DFT results

Formula; Case; Method; Remark; Result
AlGaN2 (0001) covered by NiSb2; -; r2SCAN with HSE06 band edges; this method failed its lab check; "electron barrier 1.88 eV; hole barrier 2.31 eV"
substitutional As on the Si site at the PdSi(001)/Si(111) interface; areal density 1.3 × 10¹⁴ cm⁻²; hybrid DFT (HSE06); "an idealized interface; the same calculation in r2SCAN failed its lab check"; "electron barrier 0.76 eV; hole barrier 0.39 eV"
ZnO (10-10) covered by W5Si3; -; r2SCAN with HSE06 band edges; this method failed its lab check; "electron barrier -0.07 eV; hole barrier 2.57 eV"
Si0.8La0.2O1.63N0.18 gate dielectric on GaN; -; r2SCAN with hybrid band edges; "a learned potential made the glass; this method failed a lab check: barrier for electrons"; electron barrier 2.979 eV
c-BN (110) covered by Mo3Ge; -; r2SCAN with HSE06 band edges; this method failed its lab check; "electron barrier 3.20 eV; hole barrier 2.59 eV"
Si (001) covered by Ta5Si3, with interfacial Bi; -; r2SCAN with HSE06 band edges; this method failed its lab check; "electron barrier 0.46 eV; hole barrier 0.66 eV"
6H-SiC (0001) covered by PtPb4; -; r2SCAN with HSE06 band edges; this method failed its lab check; "electron barrier 1.17 eV; hole barrier 1.74 eV"
cubic InSb (110) covered by CsCl-type YAg (110); -; r2SCAN+rVV10 with HSE06 band edges; this method failed a lab check: a barrier's change between two metals on one substrate; "electron barrier -0.22 eV; hole barrier 0.31 eV"
Nb3Ge on Si(111); -; r2SCAN with HSE06 band edges; -; "electron barrier 0.44 eV; hole barrier 0.68 eV"
SnSe (100) [Pnma] covered by orthorhombic Ag3Sn (001); -; r2SCAN+rVV10 with HSE06 band edges; this method failed a lab check: a barrier's change between two metals on one substrate; "electron barrier 0.30 eV; hole barrier 0.68 eV"
Pbcn FeAl3Si2(001) on Pbcn CaB2O4(101); -; r2SCAN+rVV10 with HSE06 band edges; this method failed a lab check: a barrier's change between two metals on one substrate; "electron barrier 1.93 eV; hole barrier 5.29 eV"
Te substituting for Ge at the NiGe(001)/Ge(001) interface; areal density 1.03 × 10¹⁴ cm⁻²; DFT (r2SCAN); "the Fermi level reaches a band edge; an idealized interface; this method failed its lab check"; "electron barrier 0.38 eV; hole barrier -0.03 eV"
rhombohedral In6WO12 (0001) covered by hexagonal TaB2 (0001); -; r2SCAN+rVV10 with HSE06 band edges; this method failed a lab check: a barrier's change between two metals on one substrate; "electron barrier 0.20 eV; hole barrier 3.52 eV"
CoAl (110) on Si2N2O (110) (sinoite structure); -; r2SCAN+rVV10 with HSE06 band edges; -; electron barrier 4.15 eV
BAs (001) covered by Pd3Sn; -; r2SCAN with HSE06 band edges; this method failed its lab check; "electron barrier 1.48 eV; hole barrier 0.28 eV"
cubic Mg2Ge (111) covered by fcc Co (111); -; r2SCAN+rVV10 with HSE06 band edges; this method failed a lab check: a barrier's change between two metals on one substrate; "electron barrier -0.01 eV; hole barrier 0.43 eV"
Be0.9Er0.1O1.05 gate dielectric on Ge; -; r2SCAN with hybrid band edges; "a learned potential made the glass; this method failed its lab check; 4f levels left out"; "electron barrier 3.833 eV; hole barrier 3.253 eV"
AlGaN2 (10-10) covered by FeNi3; -; r2SCAN with HSE06 band edges; this method failed its lab check; "electron barrier 2.19 eV; hole barrier 1.99 eV"
ZnO (0001) covered by ZrIr2; -; r2SCAN with HSE06 band edges; this method failed its lab check; "electron barrier -1.12 eV; hole barrier 3.62 eV"
cubic SiC2N4 (100) covered by cubic RuAl (100); -; r2SCAN+rVV10 with HSE06 band edges; this method failed a lab check: a barrier's change between two metals on one substrate; "electron barrier 3.01 eV; hole barrier 2.56 eV"
monoclinic LuNbO4 (22-1) covered by cubic Fe (110); -; r2SCAN+rVV10 with HSE06 band edges; this method failed a lab check: a barrier's change between two metals on one substrate; "electron barrier 1.54 eV; hole barrier 3.66 eV"
H-terminated diamond (111) covered by Rh2P; -; r2SCAN with HSE06 band edges; this method failed its lab check; "electron barrier 4.82 eV; hole barrier 0.48 eV"
rhombohedral RhF3 (10-14) covered by cubic Mo3Ga (110); -; r2SCAN+rVV10 with HSE06 band edges; this method failed a lab check: a barrier's change between two metals on one substrate; "electron barrier 1.44 eV; hole barrier 1.76 eV"
AlGaN2 (10-10) covered by Au3In; -; r2SCAN with HSE06 band edges; this method failed its lab check; "electron barrier 1.93 eV; hole barrier 2.25 eV"